rev-vdW-DF2//r²SCAN+rVV10 predicts that the reaction O-H* + MoOCl4 → O-MoOCl3* + HCl on amorphous SiO2 with 4.1×10¹⁴ OH/cm² (1.45 nm² surface unit cell) (remark: not checked against measurements; one patch of a glass that a learned potential made; the slab has a lower form) has an adsorbed-product state energy with respect to the isolated reactants of -0.32 eV, a ΔE, separated reactants → separated products of 0.08 eV, a reaction energy from the separated reactants to the separated products, with the surface annealed of -0.35 eV and a desorption energy of the gaseous by-product of 0.40 eV. PBE0-D3(BJ)/SMD//B3LYP-D4 with 12 explicit outer waters predicts that the aqueous equilibrium [Mn(HO2)(H2O)5]⁺ ⇌ [Mn(HO2)(OH)(H2O)4] + H⁺ (ligand, in any protonation state: peroxide) (remark: the same calculation in ωB97M-V/SMD missed its lab check; the method's mean absolute error on like measurements is 2.2 log units) has a −log₁₀ K_a (T = 25 °C) of 7.4. r²SCAN+rVV10 with HSE06 band edges predicts that a Ta interstitial defect in ordered In0.75Al0.25As (space group No. 215) (ordered alloy, at the chemical-potential limit that minimizes the defect formation energy, μ_Ta = -0.6 eV referenced to the element) (remark: a lower state may be missing; not checked against measurements) has a formation energy at the VBM for charge state +3 of 2.58 eV, a formation energy at the VBM for charge state +2 of 3.16 eV, a formation energy at the VBM for charge state +1 of 3.87 eV and a ΔH_f (E_F = E_VBM + E_g/2) of 4.14 eV. PBEsol ΔSCF on r²SCAN+rVV10 geometries predicts that a Si atom (in C2H6NSi; bonded to N, and to 3 Ir of the surface) of reacted SiH3(NMe2) (split into C2H6NSi (on Ir) and 3 × H (on Ir)) on clean Ir(111) (0.98 nm⁻² coverage) (remark: not checked against measurements; other products may be lower) has a core-level Si 2p3/2 binding-energy shift (relative to Si bonded to 3 H and N in gaseous SiH3(NMe2), after adding the adsorbate-free surface's work function) of -0.94 eV. harmonic transition-state theory on RPBE//rev-vdW-DF2 gives the reaction ScCl* → Sc* + Cl* on Al/Sc-terminated Al3Sc(111) precovered with 12.1 N per nm² (1.16 nm² cell) (remark: the surface itself rearranges; the layer rearranges into a higher form than its reference, and a lower one may exist; the layer rearranges into a lower form than its reference; the layer has a lower arrangement that the search missed; the barrier may be too high, as the path starts above the reactants' lowest state; may include a further rebuilding of the surface) a log10 of the reverse rate constant in s⁻¹ at 300 °C, per site at unit coverages of 3.1. r²SCAN gives interstitial H atom in the vicinity of the a-HfO2/a-In3GaZn2O8 interface (host a-HfO2, depth from interface 2: 6.2 Å, bonded neighbors: 1 O at q = +1, 3 Hf at q = -1) (remark: one site in one model; a metastable level in HSE06; the H stays a proton, with its electrons on the stack's own atoms; a charge may be bound only by the small cell; the same calculation in HSE06 missed its lab check) a (0/-1) charge transition level above the a-In3GaZn2O8 VBM of 1.00 eV. transition-state theory on PBE0-D3(BJ) gives the gas-phase reaction Ag(NEtMe) → AgH + MeN=CHMe (remark: not checked against measurements) a log10 of the high-pressure-limit unimolecular rate constant k∞ in s⁻¹ at 200 °C of -3.1, a log10 of the high-pressure-limit unimolecular rate constant k∞ in s⁻¹ at 300 °C of -0.2 and a log10 of the high-pressure-limit unimolecular rate constant k∞ in s⁻¹ at 400 °C of 1.9. r²SCAN+rVV10//rev-vdW-DF2 predicts that Al(CH3)2F(a) → Al(CH3)2(a) + F(a) on the Rh(211) facet (remark: this method puts whole depositions too far uphill; the slab's lower magnetic state isn't used) has a surface reaction energy ΔE, each adsorbate in its own cell of 0.62 eV. r²SCAN ΔSCF on r²SCAN+rVV10 geometries predicts that a surface As atom (bonded to H and 3 Ga; 0.4 Å below the adsorbate-free surface's top heavy atom) beside reacted HBr (split into Br (on Ga) and H (on As)) on bare GaAs (110) substrate (0.74 nm⁻² coverage) (remark: its lab check passed, but had no case like this; its calibration, in a metal, may not carry over; other products may be lower) has a BE(As 3d5/2) relative to E_vac of the surface prior to adsorption (single-line experimental calibration) of 46.51 eV. harmonic transition-state theory on optB88-vdW//rev-vdW-DF2 predicts that the reaction W((CH3)3CN)2* → W(CH3C(CH2)(CH3)N)((CH3)3CN)* + H* on W(110) (remark: the same calculation in rev-vdW-DF2 missed its lab check on barriers) has a log10 of the forward rate constant in s⁻¹ at 200 °C of 3.1, a log10 of the forward rate constant in s⁻¹ at 300 °C of 4.5 and a log10 of the forward rate constant in s⁻¹ at 400 °C of 5.6. r²SCAN+rVV10 predicts that one triplet O2 molecule in OSG network (SiCOH) of composition Si27C18O45H54 with 1.5 silicon atoms per CH3 group (guest at the saddle point, in the migration bottleneck of one glass model, centred 1.87 Å from the nearest atom before gas insertion, tightest contact O to H 2.54 Å) (remark: the glass is a bond-switching model; the search can miss sites where the gas takes an electron or reacts; what the saddle joins is unconfirmed) has a net Bader charge on the molecule of -0.02 e, a retained fraction of the free molecule's spin moment, m/m_free of 0.99, a bond distance within the molecule of 1.225 Å, a displacement of the most displaced atom of the amorphous host of 1.19 Å and a strain energy E_strain of the host glass of 0.12 eV. HSE06 on r²SCAN+rVV10 geometries gives layered hexagonal GaN alloyed with Nd (4.17% of the cation sublattice), flat layers imposed (zero pressure, one Ga46Nd2N48 SQS) (remark: not checked against measurements) a relative energy with respect to the wurtzite phase of 464.3 meV per formula unit. r²SCAN+rVV10 predicts that C_Se + V_Se (same atomic plane) in a free-standing 2H-WSe2 ML (remark: such values missed their lab check) has a (+1/0) thermodynamic transition level above the valence band edge of -0.27 eV, a donor ionization energy (+1/0) of 1.97 eV, a (+1/0) transition level referenced to vacuum of -5.62 eV, an acceptor ionization energy (0/-1) of 0.97 eV, a (0/-1) thermodynamic transition level below the conduction band edge of 0.73 eV and a (0/-1) transition level referenced to vacuum of -4.37 eV. ωB97M-V//r²SCAN+rVV10 predicts that amorphous Al2O3 with 7.2 F per nm², with adsorbed AlCl3 (molecular adsorption, coverage 0.90 nm⁻²) (remark: not checked against measurements; one small patch, and a learned potential made the glass; counts from the monomer, though the vapour can be largely dimers; the surface is metastable, as it has a lower form; a bond of the surface opens) has an adsorption energy, negative when adsorption is favourable of -1.96 eV. r²SCAN+rVV10+SOC gives substrate-free 1L 2H-MoS2 with one Sb adatom (remark: such values missed their lab check) a (+1/0) thermodynamic transition level above the valence band edge of 0.61 eV, a donor ionization energy (+1/0) of 1.12 eV, a (+1/0) transition level referenced to vacuum of -5.52 eV, an acceptor ionization energy (0/-1) of 1.92 eV, a (0/-1) thermodynamic transition level below the conduction band edge of -0.20 eV and a (0/-1) transition level referenced to vacuum of -4.20 eV. r²SCAN with semicore states predicts that an O atom (bonded to 1 In, 2 Ga and 1 Zn at 1.91 to 2.23 Å) in low-density non-crystalline InGaZnO4 (mass density 5.53 g/cm³) (quenched sample no. 6, free of defects) (remark: such values missed their lab check; a learned potential made the glass) has a C_Q(¹⁷O) of 2.70 MHz.